Simulation summary

According to HSE06 hybrid DFT, SnGe3Te4 (R3m) has a calculated min. direct gap of 0.22 eV.

At the r2SCAN+rVV10 level, zinc-blende calcium telluride shows a calculated min. direct gap of 3.45 eV.

According to HSE06 hybrid DFT, TlCN (R3m) has a calculated min. direct gap of 5.04 eV.

According to HSE06 hybrid DFT, beta-sodium azide has a calculated min. direct gap of 5.92 eV, a ρ of 1.81 g/cm^3 and an energy relative to competing phases of -4 meV atom⁻¹. Experimentally, it has a density of 1.846 g/cm³ (hexagonal, 293 K).